First-principles data

At the DFT-r2SCAN level, the Pt₂Si–3C-SiC(100) interface shows an interfacial energy γ of 1.26 J/m². At the DFT-r2SCAN level, the NbNi₃–CdTe(110) interface shows an interfacial energy γ of 1.06 J/m². At the DFT-r2SCAN level, the MoB–β-Ga₂O₃(010) interface shows an interfacial energy γ of 2.52 J/m². At the DFT-r2SCAN level, the NiBi₂–6H-SiC(0001̄) interface shows an interfacial energy γ of 0.94 J/m². At the DFT-r2SCAN level, HfPd3 on AlN(000-1) shows an interfacial energy γ of 2.17 J/m². According to DFT-r2SCAN, Ta2AlC on GaN(10-10) has an interfacial energy γ of 1.01 J/m². At the DFT-r2SCAN level, Zr2Co on 4H-SiC(0001) shows an interfacial energy γ of 0.52 J/m². According to DFT-r2SCAN, the ZrGe–InGaAs₂(110) interface has an interfacial energy γ of 0.74 J/m².